Calculated properties

formula	case	functional	remark	result
excess Ir atom in BPSG with B:P:Si = 3:2:14	charge q = +3, EF − E_VBM = Eg/2, mean of the per-cell minimum-energy sites	r2SCAN+rVV10 on r2SCAN geometries	not checked against measurements; the glass is a bond-switching model	E_sol (ref. bulk Ir) 10.20 eV; insertion energy relative to an isolated Ir atom 2.62 eV
6-layer stack of BN in Ab Bc Ca Bc Ca Ab stacking	anion positions in capital letters, lowest atomic plane first	rev-vdW-DF2	not checked against measurements; this method probably binds layers somewhat too strongly	interlayer binding energy per interface 21.42 meV/Å²
amorphous oxide with a metal composition of In:Ga:Zn = 3:2:1	O atom (neighbours Ga at 1.86 Å (which has 5 O), Zn at 1.88 Å (3 O), In at 2.05 Å (5 O); 3.65 Å from the defect) at an O vacancy holding one H (charge +1; as H on metal; the missing O was bonded to 1 Ga and 3 Zn; nearest metals Ga at 1.8 Å, Zn at 2.1 Å, Zn at 2.4 Å, Zn at 2.5 Å and In at 3.2 Å)	LAK on r2SCAN geometries	such values missed their lab check; a learned potential made the glass	¹⁷O QCC (C_Q) 4.62 MHz; asymmetry ηQ of the quadrupole coupling tensor 0.39
a single Mo adatom at an A step (with a square microfacet) of Os(0001)	-	transition-state theory on r2SCAN+rVV10	this method missed its lab check on barriers	per-path rate constant for hopping along the foot of the step at 25 °C 1.1e-12 s⁻¹; per-path rate constant for hopping along the foot of the step at 100 °C 1e-07 s⁻¹; per-path rate constant for hopping along the foot of the step at 250 °C 0.047 s⁻¹; per-path rate constant for hopping along the foot of the step at 400 °C 65 s⁻¹